Calculated properties

1. monoclinic HfO2 (space group P21/c), Ta on Hf's site next to interstitial N, in its lowest form at each charge: DD-r²SCAN (remark: the pair may not be bound; not checked against measurements) charge-state +2 relaxation volume, Fermi level pinned to the valence band edge -2.9 Å^3, relaxation volume at charge +2, Fermi level at the bottom of the conduction band -0.4 Å^3, change in formation energy per unit tensile biaxial strain in the (001) plane for charge state +2 with the Fermi level at the valence band maximum 4 meV/%, strain sensitivity of the charged-state formation energy at the VBM, q = +2, uniaxial tensile stress along [100], signed per unit tensile strain 79 meV/%